First-principles data

- amorphous SiO2 with 4.1 OH per nm², etch step (*O)3Si(OH) + HF(g) + NH3(g) → (*O)3SiF + H2O(g) + NH3(g) (HF replacing OH, with NH3 as the proton's relay), at a site where one Si atom starts bonded to O at 1.59, O at 1.61, O at 1.64, O at 1.65 Å, 1.45 nm² cell: ωB97M-V//r2SCAN+rVV10 with a CCSD(T) cluster correction (remark: not checked against measurements; a proton is already shared or passed in the adsorbed state; one patch of a glass that a learned potential made; one site of one small amorphous model; the surface is metastable, as it has a lower form) E$_{coads}$ of both molecules before reaction (negative if bound) -1.53 eV
- GaAs(110), with one OH on each top Ga and one H on each top As, etch step *Ga + *AsH + HCl(g) + H2O(g) → *Ga-Cl + *AsH-H + H2O(g) (HCl splitting its H-Cl bond over Ga and AsH, with H2O as the proton's relay), 1.35 nm² cell: r2SCAN+rVV10 (remark: not checked against measurements; the surface is metastable, as it has a lower form) E$_{coads}$ of both molecules before reaction (negative if bound) -1.18 eV, ΔE$_{rxn}$ (separated reactants → separated products) -0.19 eV
- H-Ge(100) surface (2×1, 1 H on each dimer atom), etch step (*Ge)Ge(OH)3 + H2O(g) + NH3(g) → *GeH + Ge(OH)4(g) + NH3(g) (H2O breaking the last Ge-Ge back bond, with NH3 as the proton's relay; once the site has reacted with 2 H2O), 1.28 nm² cell: rev-vdW-DF2//r2SCAN+rVV10 (remark: not checked against measurements) E$_{coads}$ (both molecules before reaction, negative when bound) -1.04 eV